| Formula | Symmetry | Functional | Remark | Formation energy from the elements [eV per atom] | measured |
|---|---|---|---|---|---|
| Na3NbSe2Te2 | Fmm2 | DFT (PBEsol) | - | -0.75 | - |
| LaCoGaSi | Cmcm, #63 | HSE06 hybrid DFT | - | -0.52 | - |
| Ag4Tl4S6TeSe | P1, #1 | HSE06 hybrid DFT | doubtful: it includes the strain energy of another functional's geometry | -0.20 | - |
| silicon(IV) oxide | Fd-3m, #227 | DFT (PBEsol) | - | -2.75 | formation enthalpy = -209.3 kcal/mol, or -3.025 eV/atom (β-cristobalite, 298 K) |